Simulation summary

Task: estimate the PET-MAD (a learned potential) result for Rh Σ11(113) with Si_i at GB site 1.
Answer: segregation energy per defect -0.537 eV, boundary energy -0.289 J/m² and excess volume 1.00 Å

Task: estimate the PET-MAD (a learned potential) result for a Σ27(115) grain boundary in Cu with substitutional O at the tight site.
Answer: segregation energy per defect -0.974 eV and excess volume 0.506 Å

Task: estimate the r2SCAN (our DFT code, relaxing) result for a Σ11(113) grain boundary in copper, modeled in a 3-fold cell with carbon in interstice 1, the host atom at the large-volume site replaced by carbon and the one at the small-volume site removed.
Answer: segregation energy per defect -0.793 eV, boundary energy -0.25 J/m², excess volume 0.778 Å and specific resistance 0.7499 fΩ m²

Task: estimate the DFT-r2SCAN result for a Σ17(410) grain boundary in Cu with C in hole 2 and C for its roomy atom and S for its tight atom.
Answer: segregation energy per defect -1.33 eV, boundary energy -1.45 J/m², excess volume 1.46 Å and specific resistance 1.237 fΩ m²

Task: estimate the PET-MAD (a learned potential) result for a Ru (10-13) grain boundary with F at interstitial site 1 and substitutional Si at the tight site.
Answer: segregation energy per defect -0.603 eV, boundary energy -0.245 J/m² and excess volume 1.01 Å

Q: What does PET-MAD (a learned potential) give for a Σ3 (110) twist grain boundary in Mo with C atoms at interstitial sites 1 and 2?
A: The segregation energy per defect is -1.18 eV, the boundary energy is -1.14 J/m² and the excess volume is 0.427 Å.

Q: What does LDA (Quantum ESPRESSO, on a learned potential's structure) give for the Ir Σ11(113) grain boundary with H at interstitial sites 1 and 2?
A: The segregation energy per defect is -0.235 eV and the boundary energy is 0.0296 J/m².

Q: What does DFT-r2SCAN give for a Σ9(114) grain boundary in W with N in hole 1?
A: The segregation energy per defect is -2.32 eV, the boundary energy is 0.867 J/m² and the excess volume is 0.403 Å.

Q: What does DFT-r2SCAN give for a Σ5(210) grain boundary in cobalt with boron segregated to interstitial site 1?
A: The segregation energy per defect is -2.22 eV, the boundary energy is -1.15 J/m², the excess volume is 0.422 Å and the specific resistance is 0.6182 fΩ m².

Task: estimate the PET-MAD (a learned potential) result for a Σ27(115) grain boundary in Cu with substitutional S at the loose site.
Answer: segregation energy per defect 0.0173 eV, boundary energy 0.794 J/m² and excess volume 1.25 Å

Task: estimate the DFT-r2SCAN result for the Mo Σ13(134) GB with the atom at its large-volume site removed.
Answer: segregation energy per defect -2.49 eV, boundary energy 2.30 J/m², excess volume 0.269 Å and specific resistance 0.9346 fΩ m²

Q: What does PET-MAD (a learned potential) give for a (11-23) Ru GB with B solute in interstitial void 1?
A: The segregation energy per defect is -2.15 eV, the boundary energy is 0.377 J/m² and the excess volume is 0.434 Å.

Task: estimate the PET-MAD (a learned potential) result for a Σ11(113) grain boundary in Ir with Cl at interstitial site 1 and H at interstitial site 2.
Answer: segregation energy per defect -1.22 eV, boundary energy -2.71 J/m² and excess volume 2.12 Å

Q: What does DFT-r2SCAN give for a Σ9(221) grain boundary in Cu with C in hole 1 and C in hole 3 and O for its roomy atom?
A: The segregation energy per defect is -0.773 eV, the boundary energy is -1.07 J/m² and the excess volume is 1.35 Å.

Task: estimate the LDA (Quantum ESPRESSO, on a learned potential's structure) result for the Ru (10-11) GB with a vacancy at the open site (2× supercell).
Answer: segregation energy per defect 0.145 eV and boundary energy 2.69 J/m²

Q: What does PET-MAD (a learned potential) give for a (20-21) grain boundary in Ru with O at interstitial site 1, H at interstitial site 3 and substitutional Cl at the expanded site?
A: The segregation energy per defect is -0.978 eV and the excess volume is 1.10 Å.

Task: estimate the r2SCAN (our DFT code, relaxing) result for a (10-11) grain boundary in Ru with C in hole 1 and C in hole 2.
Answer: segregation energy per defect -0.431 eV, excess volume 0.989 Å and specific resistance 1.465 fΩ m²

Q: What does LDA (VASP, on a learned potential's structure, mesh ang: 32) give for the Cu Σ19(116) GB with a loose-site vacancy?
A: The segregation energy per defect is -0.145 eV and the boundary energy is 1.38 J/m².

Q: What does PET-MAD (a learned potential) give for the Σ11(332) Mo GB co-doped with O (interstitial positions 1 and 2) and S (small-volume substitutional site)?
A: The segregation energy per defect is -2.17 eV and the excess volume is 1.19 Å.

Q: What does PET-MAD (a learned potential) give for a Ru (10-12) grain boundary with C at interstitial site 2 and substitutional O at the tight site?
A: The segregation energy per defect is -0.991 eV and the excess volume is 0.864 Å.

Q: What does PET-MAD (a learned potential) give for a Σ3 twist (110) grain boundary in Mo with O in hole 3 and O for its tight atom?
A: The segregation energy per defect is -2.29 eV, the boundary energy is -2.83 J/m² and the excess volume is 0.579 Å.

Q: What does PET-MAD (a learned potential) give for a Σ3(111) GB in Ir with Si segregated to one large-volume and one small-volume substitutional site per 2-fold supercell?
A: The segregation energy per defect is -0.563 eV, the boundary energy is -1.31 J/m² and the excess volume is 1.80 Å.

Q: What does DFT-r2SCAN give for a Ru (10-12) grain boundary with C at interstitial site 2 and substitutional S at the tight site?
A: The segregation energy per defect is -1.13 eV, the excess volume is 1.00 Å and the specific resistance is 0.7349 fΩ m².

Q: What does PET-MAD (a learned potential) give for the C–O co-doped Σ13(134) boundary of molybdenum (C in interstice 1, O in interstice 3)?
A: The segregation energy per defect is -1.77 eV, the boundary energy is -0.491 J/m² and the excess volume is 0.484 Å.

Task: estimate the PET-MAD (a learned potential) result for the Ru(10-12) GB in a 2× supercell with one S_Ru at the expanded site and another at the compressed site.
Answer: segregation energy per defect -0.414 eV, boundary energy 0.352 J/m² and excess volume 0.905 Å

Q: What does PET-MAD (a learned potential) give for a Σ3 (110) twist boundary in cobalt with one atom removed from each of the large-volume and small-volume sites?
A: The segregation energy per defect is -1.07 eV, the boundary energy is 2.09 J/m² and the excess volume is 0.370 Å.

Q: What does PET-MAD (a learned potential, grain ang: 15, relaxed ang: 10) give for the Rh Σ5(210) GB with S and C interstitials at sites 1 and 2, respectively?
A: The segregation energy per defect is -0.95 eV, the boundary energy is -0.501 J/m² and the excess volume is 1.88 Å.

Q: What does PET-MAD (a learned potential, grain ang: 16, relaxed ang: 12) give for W Σ3(112) with substitutional Si at the expanded GB site?
A: The segregation energy per defect is -0.672 eV and the excess volume is 1.10 Å.

Task: estimate the PET-MAD (a learned potential) result for a Σ9(114) grain boundary in Cu with Si in hole 1 and Si for its tight atom.
Answer: segregation energy per defect 0.481 eV, boundary energy 1.25 J/m² and excess volume 1.16 Å

Task: estimate the PET-OMATPES (a learned potential) result for the N-doped Co Σ5(210) GB (tight-site substitution).
Answer: segregation energy per defect -0.555 eV, boundary energy 0.853 J/m² and excess volume 0.505 Å

Task: estimate the DFT-r2SCAN result for a (10-13) grain boundary in Ru with O at interstitial sites 1 and 3.
Answer: segregation energy per defect -1.71 eV, boundary energy -1.66 J/m², excess volume 0.889 Å and specific resistance 0.842 fΩ m²

Task: estimate the PET-MAD (a learned potential) result for a (20-21) grain boundary in Ru with N at interstitial site 1, C at interstitial site 3 and substitutional F at the expanded site.
Answer: segregation energy per defect -0.831 eV and excess volume 1.33 Å